## alpha-quartz silica [P3221], Nb(Si) defect, charge 0, spin 1/2, about C2 symmetry, nucleus: O with 1 Si at 1.61 Å and 1 Nb at 1.90 Å, 1.9 Å from the atom with the most spin, mean of 2 alike
HSE results
Fermi contact hyperfine coupling a_iso of ¹⁷O: 3.09 MHz
¹⁷O anisotropic HFCC A_aniso (A∥ = A_iso + 2A_aniso): -5.89 MHz
¹⁷O quadrupole coupling constant: -2.88 MHz
quadrupolar asymmetry parameter η_Q: 0.18
Voronoi spin population of the atom: 0.046 electrons
PAW-sphere p spin population of the atom: 0.013 electrons

## trigonal Al3Pt2 [P-3m1], C(i) defect
GGA-PBEsol results
remark: not checked against measurements
E_f − E_f,min for C sites, Pt-rich limit bounded by zero native defect formation energy: 0.00 eV
E_f − E_f,min for C sites, Al-rich limit bounded by zero native defect formation energy: 1.56 eV
relative formation energy of C (most stable site = 0) at chemical potentials midway between the two limits: 0.43 eV

## HfO2/GaN(0001) interface, mean line of the regular O atoms inside the amorphous HfO2 in a stack
r2SCAN ΔSCF on HSE06 geometries results
remark: one small model of the interface
energy separation between the O 1s core level and the GaN VBM, after calibration to one experimental XPS peak: 528.85 eV

## bare a-InGaZnO4, surface Zn atom (bonded to 3 O, and to O of the adsorbate; 1.6 Å below the adsorbate-free surface's top heavy atom) beside intact adsorbed CoCp(CO)2, coverage = 0.86/nm2
r2SCAN ΔSCF on r2SCAN+rVV10 geometries results
remark: its lab check passed, but had no case like this; one small patch, and a learned potential made the glass; a bond of the surface opens
Zn 2p3/2 CLS relative to the substrate component: 0.21 eV
initial-state contribution to the Zn 2p3/2 core-level shift relative to the substrate peak: 0.02 eV
final-state term of ΔE_B(Zn 2p3/2) relative to the substrate peak: 0.19 eV

## non-crystalline In–Ga–Zn oxide with [In]:[Ga]:[Zn] = 1:3:2, Ga atom (bonded to 4 O at 1.86 to 1.90 Å), melt-quench model no. 2, without defects
LAK on r2SCAN geometries results
remark: such values missed their lab check; a learned potential made the glass
quadrupole interaction constant C_Q of the ⁷¹Ga nucleus: -17.0 MHz

## one Li atom adsorbed on a freestanding 1H-MoS2 monolayer bearing one upper-surface V_S, at 4% biaxial tension
r2SCAN+rVV10 results
remark: this method missed its lab check
binding energy at the global-minimum site with respect to the free atom, positive if bound: 3.09 eV
energy of the transition state for crossing the sheet, with the free atom as zero: 0.39 eV
energy of the Li atom at its global minimum site, bulk Li as reference: -1.47 eV
transition-state energy for passing through the sheet, relative to bulk Li: 2.01 eV
energy of the lowest-energy site referenced to the adatom on the pristine sheet: -0.56 eV
E_TS for penetration vs. adatom on the pristine sheet: 2.92 eV

## gallium nitride, As(N)-As(N) complex, most favourable atomic arrangement for each defect charge
DD-r2SCAN results
remark: not checked against measurements
relaxation volume (charge state +1, electron reservoir at the VBM): 32.8 Å^3
relaxation volume for q = +1, E_F at the CBM: 38.9 Å^3
sensitivity of the defect formation energy to biaxial tensile strain in the (001) plane, charge state +1, electron chemical potential at the VBM: -582 meV/%
lowest slope of formation energy vs. tensile strain among defect orientations, uniaxial stress along [100], charge +1, Fermi level at the valence band maximum: -241 meV/%
upper limit over orientations of the formation energy vs. tensile strain slope, uniaxial stress along [100], charge +1, Fermi energy at the valence band edge: -106 meV/%

## MoN(CO)2(ads) on Mo(110)
optB88-vdW//rev-vdW-DF2 results
remark: the same calculation in rev-vdW-DF2 missed its lab check
E_form (ref. Mo(s), CH4(g), H2O(g), NH3(g), H2(g)): 0.68 eV

## vapor-phase conversion of RhCl(PF3) into Rh(NH2)2Cl(PF3) via N2H4 oxidative addition
ωB97M-V//ωB97X-D3(BJ) results
Eckart tunneling correction factor at 100 °C for the highest transition state on the triplet path: 2
Eckart tunneling correction factor at 200 °C for the highest transition state on the triplet path: 1.5
Eckart tunneling correction factor at 300 °C for the highest transition state on the triplet path: 1.3
Eckart tunneling correction factor at 400 °C for the highest transition state on the triplet path: 1.2

## the gas-phase dissociative electron attachment e⁻ + TeOF2 → TeOF + F⁻
B2GP-PLYP-D3(BJ)//ωB97X-D3(BJ) results
remark: not checked against measurements
thermodynamic threshold (T = 0 K): 0.72 eV

## Al(EtCp)Cl2 adsorbed on Al-terminated RuAl(100)
r2SCAN+rVV10//rev-vdW-DF2 results
remark: the same calculation in rev-vdW-DF2 missed its lab check on binding energies
free energy of adsorption with harmonic vibrational contributions at 200 °C and 10 Pa: -0.89 eV
free energy of adsorption with harmonic vibrational contributions at 300 °C and 10 Pa: -0.59 eV
free energy of adsorption with harmonic vibrational contributions at 400 °C and 10 Pa: -0.29 eV

## wurtzite ZnO with Be on 4.17% of the cation sites, stress-free, one quasi-random Zn46Be2O48 cell, lowest unconstrained path found for polarization reversal in 48 formula units
r²SCAN results
remark: not checked against measurements
energy barrier to polarisation reversal, ΔE_b: 56.7 meV per formula unit